| crystal | symmetry | method | mean atomic volume [Å^3/atom] |
|---|---|---|---|
| Ag1 Ga3 Y2 | P3m1 | r2SCAN | 20.9 |
| F1 Hg2 Tl1 | Pmmn | r²SCAN+rVV10 | 24.8 |
| Cu1 Pr1 Se3 Sr1 | Pnma | r²SCAN+rVV10 | 25.6 |
| Cs1 O8 Ti1 W2 | C2/m | r²SCAN+U | 19.6 |
| Ge1 Ni3 | I4/mmm | r2SCAN | 11.0 |
| La1 Se1 Te1 Tl1 | R3m | r²SCAN+rVV10 | 34.4 |
| CaRh2Al2 | P4/nmm | r2SCAN | 18.0 |
| Ti2MoB2 | P4/mbm | r2SCAN | 11.4 |
| F1 N2 Tl1 | Cm | r²SCAN+rVV10 | 22.0 |
| Be1 H5 K3 | I4/mcm | r2SCAN | 15.8 |
| Ga2 Pt2 Ti1 | Pmmn | r2SCAN | 16.7 |
| Al8 Ni3 Zn2 | Cmmm | r2SCAN | 14.9 |
| B6 Co2 Y5 | R-3m | r2SCAN | 15.1 |
| ordered Rb1.5K0.5AuSb | Pm | r²SCAN+rVV10 | 35.7 |
| Ca2SnN2 | Cmce | r2SCAN | 17.1 |
| Rb4SrCl6 | R-3c | r²SCAN+rVV10 | 33.0 |